Simulation summary

Cd2Hg2STe3 (Pm), +2.4% biaxial strain in the (100) plane, other dimensions held; PET-OMAD-S+D3(BJ) (machine-learned potential); E(ε) − E(0): 10.65 meV atom⁻¹; average in-plane stress (tensile positive): 2.185 GPa